First-principles data

bare NiSi(010), in the setting Pnma, whose b is the shortest axis, C atom (bonded to O and Cr, and to Si and Ni of the surface) of intact adsorbed Cr(CO)6, coverage 0.89 per nm² / RPBE ΔSCF on r²SCAN+rVV10 geometries (remark: its lab check passed, but had no case like this; the thin slab distorts; the surface is metastable, as it has a lower form; at best metastable, as a reacted form is lower) / core-level C 1s binding energy (from the Fermi level, calibrated to one measured line) 284.41 eV
Ti3SiC2 (P63/mmc), Na on Si's site / r2SCAN / Bader charge of Na 0.69 e / magnetic moment of Na 0.1 μB / relaxation volume 7.9 Å³ / shortest Na-Ti distance 2.80 Å / shortest Na-Si distance 3.02 Å / shortest Na-C distance 3.61 Å
vacancy-compensated Mg-doped Hf₀.₂₅Zr₀.₇₅O₂ in the antipolar Pbca structure, 6.25% Mg on cation sites, 3.12% V_O on O sites, cell and ions relaxed to zero stress, single Zr₂₃Hf₇Mg₂O₆₂ SQS cell / r²SCAN+rVV10 / mean Bader charge of Mg 1.77 e / mean Bader charge of Zr 2.68 e / mean Bader charge of Hf 2.72 e / mean Bader charge of O -1.36 e
non-crystalline In-Ga oxide of metal composition In:Ga = 1:2, O atom (bonded to 2 In and 1 Ga; 3.44 Å from the defect) at an O vacancy holding one H (charge -1; as H on metal; the missing O was bonded to 2 In and 1 Ga; nearest metals In at 1.9 Å, In at 1.9 Å, Ga at 1.9 Å, In at 3.3 Å and Ga at 3.5 Å) / r2SCAN (remark: such values missed their lab check; a learned potential made the glass; metals trap two of the electrons, and in HSE06 such forms are almost never as stable as charge +1) / quadrupole coupling C_Q of ¹⁷O 5.56 MHz / field-gradient asymmetry η 0.18
single Y atom adsorbed on clean AlN(10-10) / r²SCAN+rVV10 / distance to the nearest N atom (at the easiest hop's saddle) 2.04 Å / height above the clean surface's outermost atom (at the easiest hop's saddle) 1.94 Å / Bader charge (at the easiest hop's saddle) 1.19 e / magnitude of its Hirshfeld spin moment (at the easiest hop's saddle) 0.08 μB
Mn diffusion along the coincidence interface of Cu(111) with C-terminated 3C-SiC(-1-1-1), matched at 13:9 surface cells, rotated by 13.9°, SiC strained by -1.4% and -1.4% / RPBE (remark: the same calculation in r2SCAN missed its lab check; an idealized interface) / activation energy including any defect formation (along [-101]) 1.02 eV / activation energy including any defect formation (along [1-21]) 1.02 eV / activation energy in the easiest direction minus the bulk's -0.63 eV / activation energy in the easiest direction minus the bulk's, plus the segregation energy -1.24 eV
product complex of the gas-phase protolysis Cu(iPr-amd) + CH3CH(CH3)OH → Cu(CH3CH(CH3)O) + HiPr-amd, singlet; HiPr-amd: N,N'-diisopropylacetamidine, iPr-amd: N,N'-diisopropylacetamidinate / ωB97X-D3(BJ) / entropy at 298 K and 1 bar relative to the separated reactants -180.5 J/(mol K) / total Hirshfeld charge on the first reactant's atoms 0.37 e
a single Zn adatom at a B step (with a triangular microfacet) of Hf(0001) / RPBE (remark: the same calculation in r2SCAN+rVV10 missed its lab check on barriers) / hopping barrier on the upper terrace 0.192 eV / barrier for descending the step by exchange, from its upper edge 0.738 eV / Ehrlich-Schwoebel barrier by exchange (descent saddle less terrace saddle) 0.588 eV